Computed values

## monoclinic HfO$_{2}$, carbon at the oxygen position, charge -1, spin 1/2, on the O site with 4 Hf at a mean 2.20 Å, about C1 symmetry, nucleus: Hf with 6 O at 2.04 to 2.27 Å and 1 C at 2.27 Å, 2.27 Å from the atom with the most spin
r2SCAN on HSE06 geometries results
remark: this charge is never the stable one; the isotropic part lacks core polarization
A$_{iso}$(¹⁷⁷Hf): 130 MHz
axial part (A∥ − A$_{iso}$)/2 of the ¹⁷⁷Hf hyperfine tensor: 17.5 MHz